DFT results

compound; symmetry; theory; remark; energy of mixing from Cs2LiVO4 and Cs2AgVO4 in the Cmc21 structure [meV/atom]
Cs4LiAgV2O8; #8; DFT-PBE; doubtful: it includes the strain energy of another functional's geometry; 4.714